First-principles data

* trigonal LaAl₃Br₁₂ (P3₁21, trigonal): r2SCAN+rVV10 shifted to the HSE06 gap refractive index at long wavelengths 1.72, electronic permittivity 2.95, refractive index at 589 nm 1.74, birefringence at long wavelengths 0.002, birefringence at 589 nm 0.003, Abbe number 39
* orthorhombic CsNa₃P₄O₁₂·4H₂O (Imm2, orthorhombic): r2SCAN shifted to the HSE06 gap refractive index at long wavelengths 1.50, electronic permittivity 2.24, refractive index at 589 nm 1.51, birefringence at long wavelengths 0.022, birefringence at 589 nm 0.022, Abbe number 80
* monoclinic CsAuTe₃ (C2/c, monoclinic): r2SCAN+rVV10 shifted to the HSE06 gap refractive index at long wavelengths 3.24, electronic permittivity 10.5, refractive index at 589 nm 3.48, birefringence at long wavelengths 1.241, birefringence at 589 nm 0.351, onset of direct absorption at 1 per μm 1.41 eV
* monoclinic Na₂PdF₅ (C2/m, monoclinic): r2SCAN shifted to the HSE06 gap refractive index at long wavelengths 1.83, electronic permittivity 3.34, refractive index at 589 nm 2.08, birefringence at long wavelengths 0.784, birefringence at 589 nm 1.315, onset of direct absorption at 1 per μm 3.02 eV
* irarsite (IrAsS) (P2₁3, cubic): r2SCAN shifted to the HSE06 gap refractive index at long wavelengths 3.56, electronic permittivity 12.7, refractive index at 589 nm 3.95, onset of direct absorption at 1 per μm 2.90 eV, calculated onset above band gap 0.44 eV, onset of direct absorption at 10 per μm 3.08 eV
* RbAg2BiBr6 (R3): r2SCAN shifted to the HSE06 gap + SOC refractive index at long wavelengths 2.13, electronic permittivity 4.52, refractive index at 589 nm 2.29, birefringence at long wavelengths 0.017, birefringence at 589 nm 0.029, onset of direct absorption at 1 per μm 2.50 eV
* triclinic V₄O₅F₇ (P1, triclinic): r2SCAN+U shifted to the HSE06 gap refractive index at long wavelengths 2.02, electronic permittivity 4.10, refractive index at 589 nm 2.15, birefringence at long wavelengths 0.560, birefringence at 589 nm 0.696, Abbe number 7.8
* Sn4SF6 (Cmc21): r2SCAN+rVV10 shifted to the HSE06 gap refractive index at long wavelengths 2.08, electronic permittivity 4.31, refractive index at 589 nm 2.19, birefringence at long wavelengths 0.081, birefringence at 589 nm 0.102, Abbe number 12
* monoclinic NdIBr₂ (C2/m, monoclinic): r2SCAN+rVV10 shifted to the HSE06 gap refractive index at long wavelengths 1.93, electronic permittivity 3.74, refractive index at 589 nm 2.00, birefringence at long wavelengths 0.069, birefringence at 589 nm 0.086, Abbe number 20
* monoclinic GaIrCl₆ (C2, monoclinic): r2SCAN+rVV10 shifted to the HSE06 gap refractive index at long wavelengths 2.03, electronic permittivity 4.12, refractive index at 589 nm 2.09, birefringence at long wavelengths 0.110, birefringence at 589 nm 0.131, Abbe number 24
* triclinic ZnGa₂TeSe₃ (P1, triclinic): r2SCAN+rVV10 shifted to the HSE06 gap refractive index at long wavelengths 2.70, electronic permittivity 7.32, refractive index at 589 nm 2.99, birefringence at long wavelengths 0.039, birefringence at 589 nm 0.100, onset of direct absorption at 1 per μm 2.37 eV
* monoclinic TlCeP₂S₆ (P2₁/c, monoclinic): r2SCAN shifted to the HSE06 gap refractive index at long wavelengths 2.19, electronic permittivity 4.78, refractive index at 589 nm 2.24, birefringence at long wavelengths 0.081, birefringence at 589 nm 0.086, Abbe number 30
* orthorhombic DyFeO₃ (dysprosium orthoferrite) (Pnma, orthorhombic): r2SCAN+U shifted to the HSE06 gap refractive index at long wavelengths 2.18, electronic permittivity 4.74, refractive index at 589 nm 2.26, birefringence at long wavelengths 0.048, birefringence at 589 nm 0.056, Abbe number 19; vs expt.: size of the birefringence 0.034 (orthorhombic perovskite, at 633 nm)
* orthorhombic Rb₂FeTe₂ (Ibam, orthorhombic): r2SCAN+rVV10 shifted to the HSE06 gap refractive index at long wavelengths 2.21, electronic permittivity 4.87, refractive index at 589 nm 2.69, birefringence at long wavelengths 0.393, birefringence at 589 nm 1.307, onset of direct absorption at 1 per μm 2.27 eV
* RhF3 (Cmc21): r2SCAN shifted to the HSE06 gap refractive index at long wavelengths 2.09, electronic permittivity 4.36, refractive index at 589 nm 2.28, birefringence at long wavelengths 0.025, birefringence at 589 nm 0.030, Abbe number 5.7
* elpasolite CLYB: r2SCAN+rVV10 shifted to the HSE06 gap refractive index at long wavelengths 1.80, electronic permittivity 3.25, refractive index at 589 nm 1.84, Abbe number 32, onset of direct absorption at 1 per μm 5.44 eV, calculated onset above band gap 0.16 eV
* triclinic PaHBr₆ (P1̄, triclinic): r2SCAN+rVV10 shifted to the HSE06 gap refractive index at long wavelengths 1.97, electronic permittivity 3.88, refractive index at 589 nm 2.05, birefringence at long wavelengths 0.244, birefringence at 589 nm 0.279, Abbe number 16
* tetragonal ScTaNbO₆ (P4₂nm, tetragonal): r2SCAN shifted to the HSE06 gap refractive index at long wavelengths 2.30, electronic permittivity 5.30, refractive index at 589 nm 2.57, birefringence at long wavelengths 0.176, birefringence at 589 nm 0.364, onset of direct absorption at 1 per μm 1.70 eV
* tetragonal Na₃FeH₇ (P4₂/mnm, tetragonal): r2SCAN shifted to the HSE06 gap refractive index at long wavelengths 1.73, electronic permittivity 3.00, refractive index at 589 nm 1.77, birefringence at long wavelengths 0.027, birefringence at 589 nm 0.027, Abbe number 31
* triclinic C₁₀H₁₀O₃ (P1̄, triclinic): r2SCAN+rVV10 shifted to the HSE06 gap refractive index at long wavelengths 1.89, electronic permittivity 3.57, refractive index at 589 nm 2.03, birefringence at long wavelengths 0.773, birefringence at 589 nm 1.038, onset of direct absorption at 1 per μm 3.22 eV
* Rb3AlSe3 (C2/m): r2SCAN+rVV10 shifted to the HSE06 gap refractive index at long wavelengths 1.93, electronic permittivity 3.73, refractive index at 589 nm 2.00, birefringence at long wavelengths 0.052, birefringence at 589 nm 0.063, Abbe number 17
* monoclinic C₈H₂₄N₇Ta (C2/m, monoclinic): r2SCAN+rVV10 shifted to the HSE06 gap refractive index at long wavelengths 1.79, electronic permittivity 3.22, refractive index at 589 nm 1.86, birefringence at long wavelengths 0.179, birefringence at 589 nm 0.200, Abbe number 15
* GdHS (P63/mmc): r2SCAN shifted to the HSE06 gap refractive index at long wavelengths 2.60, electronic permittivity 6.77, refractive index at 589 nm 2.75, birefringence at long wavelengths 0.073, birefringence at 589 nm 0.095, Abbe number 14
* tetragonal Tl₂TiBr₅Cl (I4mm, tetragonal): r2SCAN+rVV10 shifted to the HSE06 gap refractive index at long wavelengths 2.28, electronic permittivity 5.19, refractive index at 589 nm 2.48, birefringence at long wavelengths 0.004, birefringence at 589 nm 0.008, onset of direct absorption at 1 per μm 2.59 eV